Simulation summary

Q: What does r2SCAN-D4//ωB97X-D3(BJ) give for the gas-phase ligand exchange GaF3 + Al(CH3)2Cl → GaClF2 + Al(CH3)2F (remark: not checked against measurements)?
A: The enthalpy change from reactants to products at 298 K is -56.7 kJ mol⁻¹.